DFT results

an YScPd2Ga2(10-10) slab (No. 164) (11.4 Å thick film) was studied in MS1, where its density of states within about 0.2 eV of the Fermi level equals 0.729 states/eV per atom.
Within MS-B86bl, Hf3MoRu2 (No. 123) is found to have a density of states within about 0.2 eV of the Fermi level of 0.652 states/eV per atom.
Within r²SCAN+rVV10, YScAg4 (No. 65) is found to have a density of states within about 0.2 eV of the Fermi level of 0.381 states/eV per atom.
Within PBEsol, a (001) film of HfTaSi (about 7 Å thick (on the ordered crystal's own axes)) is found to have a density of states within about 0.2 eV of the Fermi level of 0.594 states/eV per atom.
Within r²SCAN, the (110) surface of TaRu (Cmmm) (9.0 Å film) is found to have a density of states within about 0.2 eV of the Fermi level of 0.526 states/eV per atom.
an Y2ScCu3(1 0 1) slab (No. 123) (12.7 Å thick film) was studied in HSE06, where its density of states within about 0.2 eV of the Fermi level equals 0.506 states/eV per atom.
an ordered Ba0.5Sr0.5Al(1 1 0) slab (No. 63) (13.1 Å thick film) was studied in PBEsol, where its density of states within about 0.2 eV of the Fermi level equals 0.999 states/eV per atom.
a Ca6AgGa5(0 1 0) slab (No. 65) (23.0 Å thick film) was studied in HSE06, where its density of states within about 0.2 eV of the Fermi level equals 0.481 states/eV per atom.
Within PBEsol, the (100) surface of TaRhNiZn (I-4m2) (5.8 Å film) is found to have a density of states within about 0.2 eV of the Fermi level of 0.796 states/eV per atom.
a Ca2RhIn3(10-10) slab (No. 194) (5.1 Å thick film) was studied in r²SCAN, where its density of states within about 0.2 eV of the Fermi level equals 0.875 states/eV per atom.
The (010) surface of CaRhZn (Pnma) (4.4 Å film) was studied in r²SCAN+SOC, where its density of states within about 0.2 eV of the Fermi level equals 0.420 states/eV per atom.
LaPt2Ge (No. 63) was studied in HLE17, where its density of states within about 0.2 eV of the Fermi level equals 0.920 states/eV per atom.
a NbCo2Cu(1 1 0) slab (No. 225) (6.1 Å thick film) was studied in PBEsol, where its density of states within about 0.2 eV of the Fermi level equals 0.933 states/eV per atom.
A slab model of the (11-20) surface of In3Te2 (ca. 9 Å thick) was studied in r²SCAN, where its density of states within about 0.2 eV of the Fermi level equals 0.338 states/eV per atom.
a Hf5Fe4Zn(1 1 0) slab (No. 123) (8.8 Å thick film) was studied in HSE06, where its density of states within about 0.2 eV of the Fermi level equals 0.551 states/eV per atom.
Within r²SCAN+rVV10, Sr2NiCu3Si2 (No. 156) is found to have a density of states within about 0.2 eV of the Fermi level of 0.377 states/eV per atom.